1. triclinic RuAg₄ (space group P1̄): GGA-PBEsol (remark: not the ground state) calculated energy band gap 0.00 eV
2. orthorhombic SbTaCl₈ (space group Cmmm), at 0.5 GPa: PBE+D3(BJ) m_h* (harmonic average over directions) 0.816 m_e